First-principles data

| Formula | Space group | Method | Energy of formation [eV/atom] | experiment |
|---|---|---|---|---|
| monoclinic Na2Mn2PaTe6 | C2/m | r²SCAN+rVV10 | -0.82 | - |
| Li2TlIO6 | R3 | r²SCAN | -1.07 | - |
| cubic CaAg3Pd4O12 | Im-3 | r²SCAN | -0.67 | - |
| Ba8RhPdPt2 | Cmmm | r²SCAN | -0.52 | - |
| monoclinic La4SbAsTe2 | P2/m | r²SCAN+rVV10 | -1.80 | - |
| hexagonal K6CdO4 | P6_3mc | r²SCAN | -1.26 | - |
| K2PbCdO4 | P2/m | r²SCAN | -1.39 | - |
| orthorhombic UO2(NO3)2·6H2O | Cmc2_1 | r²SCAN+rVV10 | -1.20 | formation enthalpy = -3197.8 kJ/mol for UO2(NO3)2(H2O)6 (298 K) |
| MAB phase Mo2AlB2 | - | r²SCAN | -0.48 | - |
| Sc2IrGa | P4/mmm | r²SCAN | -0.88 | - |
| orthorhombic Cs2MgS2 | Ibam | r²SCAN+rVV10 | -1.55 | - |
| orthorhombic YAl | Pbcm | r²SCAN | -0.48 | - |
| tetragonal Mg4Pt15Al | P4/mmm | r²SCAN | -0.64 | - |
| Cs2Rb3OsO6 | C2/m | r²SCAN | -1.46 | - |
| orthorhombic CsRbAsP2 | Fmmm | r²SCAN+rVV10 | -0.58 | - |
| tetragonal Y3CrPd12 | P4/mmm | r²SCAN | -0.69 | - |